DFT results

| formula | symmetry | case | functional | remark | workfunction [eV] | experiment |
|---|---|---|---|---|---|---|
| Si2CGe | R3m | (11-20) surface, 6.9 Å film | DFT (r2SCAN) | - | 4.6 | - |
| VSnS4 | P2/m, #10 | 2D form, 1-layer-thick film | DFT (r2SCAN) | - | 6.3 | - |
| Hf2CuAl3 (010) | Cm, #8 | 8.6 Å slab | DFT (PBE) | - | 4.4 | - |
| NiSi2 (110) | Fm-3m, #225 | 3.8 Å slab | DFT (PBE) | - | 4.5 | NiSi2 (Fm-3m): work function 5.03 eV |
| PtAuSn8 | - | film with its surfaces parallel to the (010) planes, around 12 Å in thickness, indices relative to the ordered structure's axes | r2SCAN+rVV10+SOC | - | 4.2 | - |
| TaNbN2 | Imm2 | (100) surface, 7.2 Å film | DFT (PBE) | - | 4.7 | - |
| Hf4AgIn | C2/m | (100) surface, 17.5 Å film | DFT (PBE) | - | 3.9 | - |
| TiNiSi | P4/nmm | (001) surface, 18.6 Å film | revPBE | - | 3.3 | - |
| HfZrSe2Te2 | P2/m, #10 | 2D form, 2-layer | rVV10 | - | 5.1 | - |
| CoMn (10-10) | R-3m, #166 | 4.9 Å slab | DFT (PBEsol) | doubtful | 4.7 | - |
| In3PAsSb (100) | Imm2, #44 | 6.5 Å slab | DFT (LDA) | doubtful | 4.8 | - |
| HfMoCN | P3m1 | (11-20) surface, 7.4 Å film | DFT (LDA) | - | 4.3 | - |